{"compound": "amorphous SiO2 with 4.1 OH per nm²", "system": "reaction O-[C4H12NSi]* + Ru(EtCp)2 → O-Ru(EtCp)* + [C4H12NSi]EtCp (Ru(EtCp)2 = bis(ethylcyclopentadienyl)ruthenium) at a full inhibitor layer of bis(dimethylamino)dimethylsilane (bound by SiMe2(NMe2)2 + H* → SiC4H12N* + C2H7N; 2.1 per nm²), 1.45 nm² cell, gas at 10 Pa", "method": "transition-state theory on rev-vdW-DF2//r²SCAN+rVV10", "remark": "not checked against measurements; from a constrained structure, not a true saddle; one patch of a glass that a learned potential made; the final products' energy is unknown; the slab has a lower form; with estimated vibrations", "log10 of the net rate per site in s⁻¹ at 150 °C, for this reaction in the absence of competing ones": -45.4, "log10 of the net rate per site in s⁻¹ at 250 °C, for this reaction in the absence of competing ones": -37.4, "log10 of the net rate per site in s⁻¹ at 350 °C, for this reaction in the absence of competing ones": -31.9}